Computed values

PBEsol run on In4Al4N2As3P3 (Cm) finished: mixing energy relative to In2Al2NAs3 and In2Al2NP3 in the Amm2 structure = 6.057 meV/atom